DFT results

crystal & case & functional & remark & ideal coercive field from the steepest point of the switching energy profile, forward [MV/cm] & E_c (intrinsic, max. path slope, backward) [MV/cm] \\
\hline
wurtzite AlN with Sc on 25% of the cation sites & (0001) film at +3% biaxial strain, one quasi-random Al36Sc12N48 cell, uniform polarization reversal through the layered hexagonal structure & LDA & the same calculation in r2SCAN+rVV10 missed its lab check; real films switch at far lower fields & 9.0 & 8.6 \\
wurtzite-type AlN with magnesium substituted on 4.17% and zirconium on 4.17% of the cation sites & σ = 0, Al44Mg2Zr2N48 SQS (one configuration), homogeneous P reversal, wurtzite → h-BN-like → inverted wurtzite & LDA & the same calculation in r2SCAN+rVV10 missed its lab check; real films switch at far lower fields & 22.9 & 22.8 \\
Gd–Ga co-doped polar o-phase Hf0.5Zr0.5O2 (Pca2_1) with Gd on 3.12% and Ga on 3.12% of cation sites, compensated by vacancies on 1.56% of O sites & zero external stress, single Hf15Zr15GdGaO63 SQS cell, concerted ferroelectric switching by O migration across the cation layers via Pbcm & r²SCAN+rVV10 & this method missed its lab check; real films switch at far lower fields & 15.2 & 14.4 \\
Y-doped polar orthorhombic ZrO2 (Pca2₁) with Y on 6.25% of cation sites and charge-compensating vacancies on 1.56% of O sites & (001) film, -3% biaxial strain, Zr30Y2O63 SQS cell, homogeneous polarization switching via the tetragonal phase & r²SCAN+rVV10 & this method missed its lab check; real films switch at far lower fields & 9.1 & 7.8 \\
polar Pca2₁ orthorhombic ZrO2 & (001)-oriented film under +1% epitaxial (biaxial) strain, coherent switching by the shift-across (SA) path through Pbcm & r2SCAN & the same calculation in r2SCAN+rVV10 missed its lab check; real films switch at far lower fields & 14.7 & 14.7 \\
Y-doped polar orthorhombic Hf0.5Zr0.5O2 (Pca2₁) with Y on 6.25% of cation sites and charge-compensating vacancies on 1.56% of O sites & (001) film, -1% biaxial strain, Hf15Zr15Y2O63 SQS cell, homogeneous polarization switching via the tetragonal phase & PBEsol & the same calculation in r2SCAN+rVV10 missed its lab check; real films switch at far lower fields & 10.0 & 7.3 \\
Ge-substituted Pca2₁ Hf0.5Zr0.5O2, 6.25% of cation sites & (001) film with ε_xx = ε_yy = -2% in the film plane, one Hf15Zr15Ge2O64 SQS supercell, homogeneous reversal via space group Pbcm, O atoms traversing the cation planes & r²SCAN+rVV10 & this method missed its lab check; real films switch at far lower fields & 14.0 & 14.6 \\
Mg-doped polar orthorhombic Hf0.5Zr0.5O2 (Pca2₁) with Mg on 6.25% of cation sites and charge-compensating vacancies on 3.12% of O sites & zero stress, single Hf15Zr15Mg2O62 SQS cell, homogeneous polarization switching with polar and spacer layers interchanged & LDA & the same calculation in r2SCAN+rVV10 missed its lab check; real films switch at far lower fields & 9.6 & 4.2 \\
wurtzite Ga0.75Sc0.25N with Gd on 16.7% of the cation sites & stress-free, one quasi-random Ga28Sc12Gd8N48 cell, uniform polarization reversal through the layered hexagonal structure & r²SCAN+rVV10 & this method missed its lab check; real films switch at far lower fields & 17.4 & 18.7 \\
Ti-substituted Pca2₁ HfO2, 9.38% of cation sites & stress-free, one Hf29Ti3O64 SQS, homogeneous ferroelectric reversal along the tetragonal-mediated path & r²SCAN+rVV10 & this method missed its lab check; the tetragonal structure is distorted; real films switch at far lower fields & 11.7 & 19.1 \\
Ca-doped polar orthorhombic ZrO2 (Pca2₁) with Ca on 3.12% of cation sites and charge-compensating vacancies on 1.56% of O sites & (001) film with ε_xx = ε_yy = -1% in the film plane, one Zr31CaO63 SQS supercell, homogeneous reversal via space group Pbcm, O atoms traversing the cation planes & PBEsol & the same calculation in r2SCAN+rVV10 missed its lab check; real films switch at far lower fields & 15.6 & 15.6 \\
polar orthorhombic (Pca21) ZrO2 with Al on 3.12% of the cation sites and F on 1.56% of the anion sites & stress-free, one quasi-random Zr31AlO63F cell, uniform polarization reversal with the polar and spacer layers swapping roles & r²SCAN+rVV10 & this method missed its lab check; another path to the same state is lower; real films switch at far lower fields & 15.2 & 12.8 \\
Ge-substituted Pca2₁ ZrO2, 6.25% of cation sites & (111) film with ε_xx = ε_yy = +1% in the film plane, one Zr30Ge2O64 SQS supercell, homogeneous reversal via space group Pbcm, O atoms traversing the cation planes & LDA & the same calculation in r2SCAN+rVV10 missed its lab check; real films switch at far lower fields & 16.7 & 18.9 \\
Ti-substituted Pca2₁ ZrO2, 6.25% of cation sites & -2% biaxially strained (111) film, disorder represented by a single Zr30Ti2O64 SQS, concerted polarization flip, polar and spacer layers exchanging roles & LDA & the same calculation in r2SCAN+rVV10 missed its lab check; real films switch at far lower fields & 9.1 & 9.1 \\
Pca2₁ Hf0.25Zr0.75O2 with an uncompensated oxygen-vacancy concentration of 3.12% of the O sublattice & stress-free, one Zr24Hf8O62 SQS, homogeneous ferroelectric reversal along the tetragonal-mediated path & PBEsol & the same calculation in r2SCAN+rVV10 missed its lab check; real films switch at far lower fields & 12.9 & 13.1 \\
orthorhombic Pca2_1 HfO2 doped with Sn on 6.25% of the cation sites, with uncompensated vacancies on 1.56% of the O sites & zero external stress, single Hf30Sn2O63 SQS cell, concerted ferroelectric switching by O migration across the cation layers via Pbcm & PBEsol & the same calculation in r2SCAN+rVV10 missed its lab check; real films switch at far lower fields & 16.0 & 17.2 \\
ZrO2 doped with 6.25% Mo (cation-site basis) in the polar orthorhombic Pca2_1 phase, with 3.12% cation vacancies (cation-site basis) as charge compensation & zero external stress, single Zr29Mo2O64 SQS cell, concerted ferroelectric switching by O migration across the cation layers via Pbcm & PBEsol & the same calculation in r2SCAN+rVV10 missed its lab check; real films switch at far lower fields & 15.6 & 19.9 \\
wurtzite AlN containing 50 at.% scandium relative to total cations & σ = 0, Al24Sc24N48 SQS (one configuration), homogeneous P reversal, wurtzite → h-BN-like → inverted wurtzite & r2SCAN & the same calculation in r2SCAN+rVV10 missed its lab check; real films switch at far lower fields & 4.8 & 4.1 \\
Pca2₁ ZrO2 with Sc on 6.25% and Ta on 6.25% of the cation sites & zero stress, single Zr28Sc2Ta2O64 SQS cell, homogeneous polarization switching with polar and spacer layers interchanged & PBEsol & the same calculation in r2SCAN+rVV10 missed its lab check; another path to the same state is lower; real films switch at far lower fields & 15.1 & 14.4 \\
polar orthorhombic (Pca21) HfO2 with Zr on 25% of the cation sites, with the dopants filling adjacent cation planes in turn, normal to the polar phase's b axis & stress-free, Hf24Zr8O64 cell, uniform polarization reversal with the polar and spacer layers swapping roles & r²SCAN+rVV10 & this method missed its lab check; another path to the same state is lower; real films switch at far lower fields & 17.5 & 17.5 \\
polar orthorhombic (Pca21) ZrO2 with Fe on 12.5% of the cation sites and compensating vacancies on 3.12% of the O sites & stress-free, one quasi-random Zr28Fe4O62 cell, uniform polarization reversal with oxygen crossing the cation planes, through Pbcm & r²SCAN+rVV10 & this method missed its lab check; includes an atom's hop to another site; an electronic state is unsure; real films switch at far lower fields & 13.4 & 11.1 \\
wurtzite AlN containing 16.7 at.% scandium relative to total cations & σ = 0, Al40Sc8N48 SQS (one configuration), homogeneous P reversal, wurtzite → h-BN-like → inverted wurtzite & r2SCAN & the same calculation in r2SCAN+rVV10 missed its lab check; real films switch at far lower fields & 22.3 & 22.4 \\
polar orthorhombic (Pca21) Hf0.5Zr0.5O2 with La on 6.25% of the cation sites, Ge on 3.12% of the cation sites and compensating vacancies on 1.56% of the O sites & stress-free, one quasi-random Zr15Hf14La2GeO63 cell, uniform polarization reversal through the tetragonal structure & PBEsol & the same calculation in r2SCAN+rVV10 missed its lab check; includes an atom's hop to another site; real films switch at far lower fields & 17.4 & 6.4 \\
La-doped polar orthorhombic Hf0.5Zr0.5O2 (Pca2₁) with La on 6.25% of cation sites and charge-compensating vacancies on 1.56% of O sites & stress-free, one Hf15Zr15La2O63 SQS, homogeneous ferroelectric reversal along the tetragonal-mediated path & r2SCAN & the same calculation in r2SCAN+rVV10 missed its lab check; the tetragonal structure is distorted; real films switch at far lower fields & 17.3 & 6.0 \\